compound	case	method	remark	result
CoAl(110) on Si-ended CoSi(111) (FeSi structure)	-	r2SCAN+rVV10	-	ideal work of separation 3.59 J/m2; work of adhesion W_ad (at most 2γ_metal) 3.59 J/m2; equilibrium contact angle 70 °; interfacial distance 1.48 Å
tetragonal InGaP2(112) [zincblende (110)] on tetragonal CuGaSe2(110), fit 2	-	r2SCAN+rVV10	-	work of separation W_sep 1.47 J/m2; distance between the closest film and substrate atoms 2.21 Å; interfacial dipole -0.14 eV
NiAl on SiGe(110)	-	r2SCAN with HSE06 band edges	this method failed its lab check	n-type barrier height 0.53 eV; p-type barrier height 0.50 eV
film of Sn(100) on baddeleyite-type HfO2(111)	-	r2SCAN+rVV10 with HSE06 band edges	-	n-type barrier height 1.63 eV
Ti3Mg deposited on a-ZrO2	-	DFT-r2SCAN	a learned potential made the glass	separated-electrode WF 3.546 eV; ideal work of separation with unrelaxed surfaces 3.706 J/m2
P21/m MoTe2(001) on P63/mmc C(0001)	-	r2SCAN+rVV10	-	ideal work of separation 0.32 J/m2; shortest nearest-neighbor distance across the interface 3.57 Å; work function of MoTe2 minus that of C 0.36 eV
cubic TaN(100) contact on tetragonal K2UO4(001)	-	r2SCAN+rVV10 with HSE06 band edges	this method failed a lab check: a barrier's change between two metals on one substrate	n-type barrier height 0.67 eV; p-type barrier height 2.62 eV
interfacial arsenic impurity on germanium lattice sites, PdGe(001) on Ge(111)	1.2×10¹⁴/cm²	DFT-HSE06	an idealized interface; the same calculation in r2SCAN failed its lab check	energy on the substitutional site in the interior of Ge relative to the main interface site 1.01 eV; ΔE (substituting for Ge in Ge atomic layer 3, relative to the main interface site) 0.56 eV; energy on the Ge site in the first atomic layer of PdGe relative to the main interface site 0.00 eV; E(Ge site, bulk PdGe) − E(main interface site) 0.60 eV
film of ErAu on 4H-SiC(0001)	-	r2SCAN with HSE06 band edges	this method failed its lab check; 4f levels left out	n-type barrier height 1.45 eV; p-type barrier height 1.68 eV
cubic GaP(110)/tetragonal MnF2(100) interface	-	r2SCAN+rVV10 with HSE06 band edges	-	valence band offset ΔE_v (positive if lower in MnF2) 1.29 eV; conduction band offset ΔE_c (positive if lower in MnF2) -1.31 eV
orthorhombic MoP2(111) on rhombohedral YOF(0001)	-	r2SCAN+rVV10	this method failed a lab check: work of separation	ideal work of separation 0.46 J/m2
largely disordered Ca3Nb deposited on a-Al2O3, with 4.5 O/nm² at the interface	-	DFT-r2SCAN	a learned potential made the glass; this method failed its lab check	effective work function (EWF) 3.268 eV
Fe-on-Ga or Fe-on-In substitutional defect at the interface of In0.25Ga0.75As on (001) GaAs	1.56×10¹⁴/cm²	DFT-r2SCAN	-	dopant energy at the interface relative to that in bulk GaAs -0.12 eV; dopant energy at the interface relative to that in bulk In0.25Ga0.75As 0.01 eV; partition energy in In0.25Ga0.75As relative to GaAs -0.13 eV; band offset shift (In0.25Ga0.75As − GaAs) 0.02 eV
P6/mmm AlB2(0001) on P-43m Cu3VSe4(110)	-	r2SCAN+rVV10	this method failed a lab check: work of separation	ideal work of separation 0.75 J/m2
SrZr0.25Hf0.75O3/PbZrO3 on SrZr0.25Hf0.75O3(001)	-	a dielectric-dependent hybrid + SOC	this method failed a lab check: barrier for electrons	conduction band offset ΔE_c (positive if lower in SrZr0.25Hf0.75O3) -1.391 eV
hexagonal Hf(0001) on cubic Rh2P(100)	-	r2SCAN+rVV10	-	ideal work of separation 5.94 J/m2; shortest nearest-neighbor distance across the interface 2.55 Å; work function of Hf minus that of Rh2P -0.17 eV
crystalline Zr3Nb deposited on a-HfSiO4, with 7 O/nm² at the interface	-	DFT-r2SCAN	a learned potential made the glass; this method failed its lab check	effective work function (EWF) 4.067 eV
Al(100) contact to 1L-h-BN	-	r2SCAN+rVV10	-	work of separation without relaxation 0.268 J/m2; interlayer distance 3.699 Å; work function Φ of the contact 4.365 eV; VL shift on addition of the two-dimensional layer -0.387 eV
a-SiO2/largely crystalline HfO2 with a mixed GdO_x–CaO_x layer (75% Gd, 25% Ca)	-	DFT-r2SCAN	a learned potential made the glass	V_t shift -0.670 V; thickness increase 2.467 Å; energy per cation with respect to the bulk crystalline oxide -0.268 eV
Al0.75Ga0.25N/Al0.625Ga0.375N heterojunction, strained to AlN (10−10)	-	HSE06 + SOC	this method failed a lab check: barrier for holes	valence band offset ΔE_v (positive if lower in Al0.625Ga0.375N) -0.128 eV
Pnma LaInO3(001) on Pa-3 PtAs2(110)	-	r2SCAN+rVV10	-	ideal work of separation 1.40 J/m2; shortest nearest-neighbor distance across the interface 2.13 Å; interfacial dipole -0.74 eV
Cmcm Y3Ge4(001) on P4/mmm MnPt(110)	-	r2SCAN+rVV10	-	ideal work of separation 3.11 J/m2; shortest nearest-neighbor distance across the interface 2.55 Å; work function of Y3Ge4 minus that of MnPt -0.42 eV
film of Os(0001) on La2O3(0001)	-	r2SCAN+rVV10 with HSE06 band edges	-	n-type barrier height 2.51 eV
rhombohedral Sr2NBr(10-14) on tetragonal AlInP2(100) [zincblende (110)]	-	r2SCAN+rVV10	-	ideal work of separation 1.40 J/m2; shortest nearest-neighbor distance across the interface 1.73 Å; interfacial dipole -1.90 eV